PBEsol+DMFT predicts that a neutral O vacancy (3-fold site) in BaMnS2O8 [P321] (36-atom cell) has a largest long-lived d-shell local moment in the paramagnetic state of 4.858 μB and a largest instantaneous d-electron local moment of 4.873 μB.
PBEsol+DMFT predicts that Sn substituting for Ge in Li2VGeO5 [P4/nmm] (1 in 4) has a largest long-lived d-shell local moment in the paramagnetic state of 1.028 μB and a largest instantaneous d-electron local moment of 1.589 μB.
PBEsol+DMFT gives In substituting for Mg in Mg2Fe3P [R-3m] (12.5% In) (remark: not the ground state) a largest long-lived d-shell local moment in the paramagnetic state of 1.279 μB and a largest instantaneous d-electron local moment of 2.042 μB.
PBEsol+DMFT predicts that TiTa2Si6 [C222] has a largest long-lived d-shell local moment in the paramagnetic state of 0.066 μB, a largest instantaneous d-electron local moment of 1.628 μB and a quasiparticle mass renormalization of 1.034.
PBEsol+DMFT gives Fe4Co4PtNi [P4mm] a largest long-lived d-shell local moment in the paramagnetic state of 2.505 μB and a largest instantaneous d-electron local moment of 2.735 μB.
PBEsol+DMFT predicts that a (0 0 1) slab of orthorhombic thulium manganite (5.2 Å slab) has a largest long-lived d-shell local moment in the paramagnetic state of 3.817 μB and a largest instantaneous d-electron local moment of 3.913 μB.
PBEsol+DMFT predicts that Fe3Ge [Pm-3m] has a largest long-lived d-shell local moment in the paramagnetic state of 1.500 μB and a largest instantaneous d-electron local moment of 2.175 μB.
PBEsol+DMFT gives Ta2NiAl3 [R-3m] a largest long-lived d-shell local moment in the paramagnetic state of 0.057 μB and a largest instantaneous d-electron local moment of 0.991 μB.
PBEsol+DMFT gives neutral Pb_Ba in Ba2PbRuO6 [I4/m] (30-site supercell) a largest long-lived d-shell local moment in the paramagnetic state of 2.569 μB and a largest instantaneous d-electron local moment of 2.855 μB.
PBEsol+DMFT gives Mn substituting for Fe in ScFe4Ga [F-43m] (1 in 16) a largest long-lived d-shell local moment in the paramagnetic state of 2.731 μB and a largest instantaneous d-electron local moment of 3.128 μB.
PBEsol+DMFT predicts that neutral V_Pt (5-fold site) in Y2CrPt3Si4 [P-4m2] (30-site supercell) has a largest long-lived d-shell local moment in the paramagnetic state of 2.825 μB and a largest instantaneous d-electron local moment of 3.235 μB.
PBEsol+DMFT predicts that a (1 0 0) slab of Zr4NiGe [I422] (6.5 Å slab) has a largest long-lived d-shell local moment in the paramagnetic state of 0.052 μB, a largest instantaneous d-electron local moment of 1.036 μB and a quasiparticle mass renormalization of 1.031.
PBEsol+DMFT gives CsCl-type cobalt aluminide a largest long-lived d-shell local moment in the paramagnetic state of 0.151 μB, a largest instantaneous d-electron local moment of 1.314 μB and a quasiparticle mass renormalization of 1.391.
PBEsol+DMFT gives neutral Al_Y in Y3CoAlS7 [P63] (24-site supercell) a largest long-lived d-shell local moment in the paramagnetic state of 1.505 μB and a largest instantaneous d-electron local moment of 1.749 μB.
PBEsol+DMFT predicts that SrCuCrAs2 [I-4m2] has a largest long-lived d-shell local moment in the paramagnetic state of 3.129 μB and a largest instantaneous d-electron local moment of 3.492 μB.
PBEsol+DMFT gives Fe7Al [I4/mmm] a largest long-lived d-shell local moment in the paramagnetic state of 2.208 μB and a largest instantaneous d-electron local moment of 2.537 μB.
PBEsol+DMFT predicts that Pb substituting for Al in ZrCo2Al [Fm-3m] (1 in 8) has a largest long-lived d-shell local moment in the paramagnetic state of 0.485 μB and a largest instantaneous d-electron local moment of 1.450 μB.
PBEsol+DMFT predicts that neutral Sn_V in VSnS4 [Imma] (36-site supercell) has a largest long-lived d-shell local moment in the paramagnetic state of 1.163 μB and a largest instantaneous d-electron local moment of 1.999 μB.
PBEsol+DMFT gives L12 Fe3Pt a largest long-lived d-shell local moment in the paramagnetic state of 1.916 μB and a largest instantaneous d-electron local moment of 2.464 μB.
PBEsol+DMFT gives a neutral O vacancy (4-fold site) in TiBi2FeO6 [R3] (30-atom cell) a largest long-lived d-shell local moment in the paramagnetic state of 3.837 μB and a largest instantaneous d-electron local moment of 3.868 μB.
PBEsol+DMFT gives MnFeGe [Pmmn] a largest long-lived d-shell local moment in the paramagnetic state of 3.026 μB and a largest instantaneous d-electron local moment of 3.299 μB.
PBEsol+DMFT gives Cu_Ni (site 1 of 2) in CaNi4O8 [R-3m] (1 in every 8 substituted) a largest long-lived d-shell local moment in the paramagnetic state of 1.798 μB and a largest instantaneous d-electron local moment of 1.854 μB.
PBEsol+DMFT predicts that Si_As in Zr6FeAs2 [P31m] (1 in every 6 substituted) has a largest long-lived d-shell local moment in the paramagnetic state of 0.352 μB and a largest instantaneous d-electron local moment of 1.791 μB.
PBEsol+DMFT gives Mn2GaGe [I4mm] a largest long-lived d-shell local moment in the paramagnetic state of 3.163 μB and a largest instantaneous d-electron local moment of 3.426 μB.
PBEsol+DMFT gives the (001) surface of Fe2Pd6Au [Fmmm] (11.7 Å film) a largest long-lived d-shell local moment in the paramagnetic state of 3.065 μB and a largest instantaneous d-electron local moment of 3.143 μB.
PBEsol+DMFT predicts that BeV2O6 [C2] has a largest long-lived d-shell local moment in the paramagnetic state of 0.000 μB and a largest instantaneous d-electron local moment of 1.464 μB.
PBEsol+DMFT predicts that a (10-10) slab of Mn3Sn [P63/mmc] (4.6 Å slab) has a largest long-lived d-shell local moment in the paramagnetic state of 2.651 μB and a largest instantaneous d-electron local moment of 3.097 μB.
PBEsol+DMFT gives a (1 1 0) slab of RhCoZnSn [F-43m] (4.3 Å slab) a largest long-lived d-shell local moment in the paramagnetic state of 1.075 μB, a largest instantaneous d-electron local moment of 1.597 μB and a quasiparticle mass renormalization of 3.191.
PBEsol+DMFT predicts that Fe11Si5 [Pm-3m] has a largest long-lived d-shell local moment in the paramagnetic state of 2.353 μB and a largest instantaneous d-electron local moment of 2.613 μB.
PBEsol+DMFT predicts that a (1 1 0) slab of Hf2NbAg [P4/mmm] (4.8 Å slab) has a largest long-lived d-shell local moment in the paramagnetic state of 0.256 μB, a largest instantaneous d-electron local moment of 1.790 μB and a quasiparticle mass renormalization of 1.079.
PBEsol+DMFT predicts that neutral V_Pd in PdAuO2 [P63/mmc] (32-site supercell) has a largest long-lived d-shell local moment in the paramagnetic state of 0.948 μB and a largest instantaneous d-electron local moment of 1.383 μB.
PBEsol+DMFT gives Hf_Zr (site 2 of 2) in Zr4TiN5 [R-3m] (25% Hf substitution) a largest long-lived d-shell local moment in the paramagnetic state of 0.113 μB and a largest instantaneous d-electron local moment of 1.423 μB.